Computed values

* In₆SnTe₁₀ in C2: r²SCAN+rVV10 average QTAIM charge of In 0.80 e, average QTAIM charge of Sn 0.70 e, average QTAIM charge of Te -0.55 e
* C₁₆H₁₂O₂S₂ in P2₁/c: r²SCAN+rVV10 average QTAIM charge of C 0.08 e, average QTAIM charge of H 0.06 e, average QTAIM charge of O -1.16 e, average QTAIM charge of S 0.20 e
* Fr₂NaAlF₆ in R3̄m: DFT-r2SCAN average QTAIM charge of Fr 0.94 e, average QTAIM charge of Na 0.91 e, average QTAIM charge of Al 2.63 e, average QTAIM charge of F -0.90 e
* KLi₃Pa₄S₁₂ in Im3̄: DFT-r2SCAN average QTAIM charge of K 0.84 e, average QTAIM charge of Li 0.92 e, average QTAIM charge of Pa 2.37 e, average QTAIM charge of S -1.09 e
* CeFe₂TiO₆ in P2₁/c: r²SCAN+U average QTAIM charge of Ce 2.37 e, average QTAIM charge of Fe 1.46 e, average QTAIM charge of Ti 2.41 e, average QTAIM charge of O -1.28 e
* Y₅Bi₄Te in I4/m: r²SCAN+rVV10 average QTAIM charge of Y 1.70 e, average QTAIM charge of Bi -1.75 e, average QTAIM charge of Te -1.49 e
* Ti2NbRh in P4/mmm: DFT-r2SCAN average QTAIM charge of Ti 1.12 e, average QTAIM charge of Nb -0.65 e, average QTAIM charge of Rh -1.58 e
* Rb₃OsH₇ in Fmm2: DFT-r2SCAN average QTAIM charge of Rb 0.80 e, average QTAIM charge of Os 0.48 e, average QTAIM charge of H -0.41 e
* ScRu₂Bi in Fm3̄m: DFT-r2SCAN average QTAIM charge of Sc 1.50 e, average QTAIM charge of Ru -0.83 e, average QTAIM charge of Bi 0.15 e
* Rb₂Mg₃I₈ in C2/m: r²SCAN+rVV10 average QTAIM charge of Rb 0.84 e, average QTAIM charge of Mg 1.68 e, average QTAIM charge of I -0.84 e
* Mn₂₄Al₅ in I4̄3m: DFT-r2SCAN average QTAIM charge of Mn -0.17 e, average QTAIM charge of Al 0.82 e
* Sr₃Mg₂Sb₄ in C2/m: r²SCAN+rVV10 average QTAIM charge of Sr 1.41 e, average QTAIM charge of Mg 1.53 e, average QTAIM charge of Sb -1.82 e
* InAl₃As₄ in P4̄3m: DFT-r2SCAN average QTAIM charge of In 0.83 e, average QTAIM charge of Al 2.07 e, average QTAIM charge of As -1.76 e
* KLiBaBr4 in P21/m: r²SCAN+rVV10 average QTAIM charge of K 0.85 e, average QTAIM charge of Li 0.89 e, average QTAIM charge of Ba 1.58 e, average QTAIM charge of Br -0.83 e
* ZnGa2Al2 in Ibam: DFT-r2SCAN average QTAIM charge of Zn -0.21 e, average QTAIM charge of Ga -0.69 e, average QTAIM charge of Al 0.79 e
* Ca2Ir3Si5 in C2/c: DFT-r2SCAN average QTAIM charge of Ca 1.39 e, average QTAIM charge of Ir -1.88 e, average QTAIM charge of Si 0.57 e
* GaAl2P3 in Cc: DFT-r2SCAN average QTAIM charge of Ga 0.92 e, average QTAIM charge of Al 2.19 e, average QTAIM charge of P -1.76 e
* Na₂SiO₂(OH)₂·4H₂O in P1̄: r²SCAN+rVV10 average QTAIM charge of Na 0.89 e, average QTAIM charge of H 0.63 e, average QTAIM charge of Si 3.30 e, average QTAIM charge of O -1.43 e
* Ag2CdGeTe3Se in Cm: r²SCAN+rVV10 average QTAIM charge of Ag 0.18 e, average QTAIM charge of Cd 0.66 e, average QTAIM charge of Ge 0.61 e, average QTAIM charge of Te -0.33 e, average QTAIM charge of Se -0.62 e
* Na₃Ce₂ZrSe₆ in C2/m: r²SCAN+rVV10 average QTAIM charge of Na 0.86 e, average QTAIM charge of Ce 1.76 e, average QTAIM charge of Zr 1.86 e, average QTAIM charge of Se -1.33 e
* RbGaUBr6 in P-31c: r²SCAN+U average QTAIM charge of Rb 0.88 e, average QTAIM charge of Ga 0.71 e, average QTAIM charge of U 2.26 e, average QTAIM charge of Br -0.64 e
* CrTiMoO₆ in P4₂nm: r²SCAN+U average QTAIM charge of Cr 1.94 e, average QTAIM charge of Ti 2.42 e, average QTAIM charge of Mo 2.69 e, average QTAIM charge of O -1.17 e
* Na₄Sc₃NpS₈ in R3̄m: DFT-r2SCAN average QTAIM charge of Na 0.86 e, average QTAIM charge of Sc 1.88 e, average QTAIM charge of Np 1.88 e, average QTAIM charge of S -1.37 e
* Y₂BiRuO₈ in Cmmm: DFT-r2SCAN average QTAIM charge of Y 2.26 e, average QTAIM charge of Bi 2.45 e, average QTAIM charge of Ru 2.16 e, average QTAIM charge of O -1.14 e